Zr-site Ni (Ni_Zr) in monoclinic ZrO2 (space group P21/c, no. 14) (charge +1, spin 1/2, about C1 symmetry, nucleus: Zr with 7 O at 2.04 to 2.42 Å, 2.42 Å from the atom with the most spin) was studied in HSE06 hybrid DFT (remark: not checked against measurements; a lower, rearranged state exists), where its quadrupole interaction constant eQV_zz/h for zirconium-91 equals -48.8 MHz and its quadrupolar asymmetry parameter η_Q equals 0.48.